First-principles data

According to PBEsol, TaSnSe2 (tantalum tin selenide) (space group #187) has a V/N of 22.9 A^3/atom. According to TM, ordered W0.25Mo0.75C (space group #25) has a V/N of 10.3 A^3/atom. According to PBEsol, Cu3Zn5 intermetallic (space group #65) has a V/N of 12.6 A^3/atom. According to PBEsol, Al3P2As (space group #156) has a V/N of 21.2 A^3/atom. According to BLYP, Cu3Ir4Pb2 intermetallic (space group #164) (remark: doubtful: it relaxed to a cell whose proportions differ from the given one's by over 8%) has a V/N of 17.6 A^3/atom. At the PET-OMAD-S (machine-learned potential) level, Cd5SSe2Te2 (space group I4mm) shows a V/N of 23.9 A^3/atom. At the r2SCAN level, Ba2SnPbO6 (barium tin lead oxide) (space group #225) shows a V/N of 14.9 A^3/atom. At the r²SCAN+SOC level, In2Al4N3Sb3 (space group #156) shows a V/N of 20.7 A^3/atom. At the r2SCAN level, CGe2Si5 (space group #160) shows a V/N of 18.3 A^3/atom. According to PBEsol, Zr2BTe (space group #194) has a V/N of 18.7 A^3/atom. At the MS-PBEl level, Hf3ZrMo2N6 (hafnium zirconium molybdenum nitride) (space group #187) shows a V/N of 11.1 A^3/atom. At the SevenNet-0 (machine-learned potential) level, ordered Mo0.5W1.5N (space group #25) shows a V/N of 12.3 A^3/atom.